hexagonal Ca3NiGa3Ge2 in #189 was studied in r2SCAN meta-GGA, where its zz component of the Ca electric-field-gradient tensor in its principal axis system equals -1.08 ×10²¹ V/m², its quadrupole asymmetry parameter for calcium equals 0.47, its abs(C_Q) for Ca equals 1.07 MHz, its frequency of the uppermost Ca NQR line equals 0.223 MHz, its zz component of the Ni electric-field-gradient tensor in its principal axis system equals 3.63 ×10²¹ V/m² and its quadrupole asymmetry parameter for nickel equals 0.00.

Within r2SCAN meta-GGA, Y8PdAg2 in C2/m is found to have an Y–Ag nearest-neighbor distance of 2.87 angstrom and an Y–Pd nearest-neighbor distance of 2.95 angstrom.

orthorhombic RbLuSiS4 in #62 was studied in r²SCAN+rVV10, where its volume equals 25 Å3/atom.

tetragonal Ca2Ni3IrGe4 in #115 was studied in r2SCAN meta-GGA, where its zz component of the Ca electric-field-gradient tensor in its principal axis system equals 0.55 ×10²¹ V/m², its quadrupole asymmetry parameter for calcium equals 0.49, its abs(C_Q) for Ca equals 0.539 MHz and its frequency of the uppermost Ca NQR line equals 0.113 MHz.